Simulation summary

Crystal; Space group; System; Theory; Remark; Result; lab value
ScRuCd2; Fm-3m; -; DFT-PBE; -; "electronic density of states near the Fermi level (within about 0.2 eV) 1.187 states/eV per atom; average band velocity magnitude at EF 3.028 10⁵ m/s"; -
CuAu-I Ga₀.₅Al₀.₅As; -; under biaxial strain of -1% in the (001) plane; DFT-PBE; doubtful; "mean electronic dielectric constant ε∞ 11.87; static refractive index n(0) averaged over directions 3.446"; -
modderite (cobalt arsenide); -; under biaxial strain of +3% in the (001) plane; DFT-PBE; -; magnetic moment 0.03 μB/atom; -
Nb₄ZrC₂N₃; R-3m, no. 166; P = 5 GPa; vdW-DF-cx; -; electronic density of states near the Fermi level (within about 0.2 eV) 0.407 states/eV per atom; -
Zr₂Ge₂TeO; P4mm, no. 99; P = 7.5 GPa; DFT-PBE; -; "lattice parameter a 3.469 angstrom; cell parameter along the c axis 8.845 angstrom; density 7.355 g/cc; avg. NN distance rNN 2.588 angstrom; shortest Zr–neighbor distance in the first coordination shell 2.491 angstrom; largest Zr–ligand distance in the first coordination shell 2.858 angstrom"; -
MnCdSe₂; C2/m, no. 12; (010) biaxial strain, ε∥ = +1%, ε⊥ = 0; DFT-PBEsol; -; calculated band gap 0.18 eV; -
Zr₅Te₂Se₂; C2/m, no. 12; under biaxial strain of -1% in the (100) plane; MACE-MPA-0 (machine-learned potential); -; atomic volume 23.6 Å^3/atom; -
ordered Sn₀.₅Ge₂.₅N₄; F-43m, no. 216; -; DFT-PBE; -; harmonic mean of the directional hole effective masses 0.955 mₑ; -
Ge₇Si₅; C2, no. 5; -; PET-MAD-S 1.6 (machine-learned potential); -; lowest zone-center optical phonon frequency (negative if imaginary) 89.40 cm^-1; -
Cr₂TiSr₄O₁₀; Imm2, no. 44; -; PBE+U; -; magnetic moment 0.23 μB/atom; -
ZrSSe; -; two-dimensional structure, biaxially strained in plane by +0.8%; GLLB-SC; -; harmonic mean of the directional hole effective masses 0.260 mₑ; -
cubic STO; -; -; WC; -; ΔEf -3.27 eV per atom; formation enthalpy = -3.4839 eV/atom (298 K)